Computed values

Calculations on monoclinic BaPdSb2 (#11) with optB88-vdW yield a DOS within ~0.4 eV of EF of 0.419 states/eV per atom.
With PBEsol, we obtain for a chlorine-for-iodine substitution (4-fold site) in monoclinic europous iodide (on 1 of 16 sublattice sites) a substitutional energy of -0.75 eV.
With MACE-MPA-0 (machine-learned potential), we obtain for TiMnRuSn (F-43m) a heat of formation of -0.37 eV atom⁻¹.
Calculations on neutral germanium on the ruthenium site in tetragonal MgLaRu2Ge2 (#99) (24 atoms per supercell) with r2SCAN yield a mean outward NN displacement Δr around the defect of 0.096 Å and a maximum atomic displacement in the host lattice of 0.174 Å.
Calculations on a niobium-for-silicon substitution in thortveitite-type indium pyrosilicate (12.5% Nb doping) with HSE06 yield a calculated largest Eg near the Fermi energy of 4.305 eV and a calculated ε(lowest unoccupied) − ε(highest occupied) of 0.000 eV.
With r2SCAN, we obtain for neutral platinum on the nickel site (site 5 of 6) in triclinic Pt5Ni6 (#1) (33 atoms per supercell) a DOS within ~0.4 eV of EF of 0.912 states/eV per atom, an electron spin polarization in an energy window around EF of -56.78 %, a total magnetic moment per cell of 20.42 μ_B and a maximum atom-resolved spin moment of 0.987 μ_B.
Calculations on tetragonal Zr3Ti2Ag (#123) with r2SCAN-L yield a DOS within ~0.4 eV of EF of 1.100 states/eV per atom.
With r2SCAN, we obtain for a slab model of the (001) surface of HfTi2VO8 (ca. 10 Å thick, in the ordered crystal's own setting, outermost O sites occupied by S) a magnetization M of 0.11 μB per atom.
With PBEsol, we obtain for neutral gallium on the zirconium site (site 3 of 4) in trigonal Zr8Ga4CN3 (#164) (48-atom supercell, elemental reference states) an E_form of 3.03 eV.
With HSE06, we obtain for NaLa2NbO6 (R3) a calculated largest Eg near the Fermi energy of 5.336 eV and a calculated ε(lowest unoccupied) − ε(highest occupied) of 5.336 eV.
Calculations on a palladium-for-platinum substitution in monoclinic Pt2NiCu3 (#12) (on 1 of 12 sublattice sites) with HSE06 yield a DOS within ~0.4 eV of EF of 0.359 states/eV per atom.
With PET-OMAD-S (machine-learned potential), we obtain for orthorhombic Ga5Sb2AsSe3 (#25) a polycrystalline shear modulus in the Voigt-Reuss-Hill approximation of 19.47 GPa, an isotropic Young's modulus in the Voigt–Reuss–Hill (VRH) scheme of 48.96 GPa, a maximum zone-centre vibrational frequency of the computational cell of 274.7 1/cm, an E_mix (ref. Ga5As3Se3 and Ga5Sb3Se3, both Pmm2) of 7.204 meV per atom, a Poisson's ratio (Voigt–Reuss–Hill average) of 0.257 and a polycrystalline P-wave velocity of 3.401 km s⁻¹.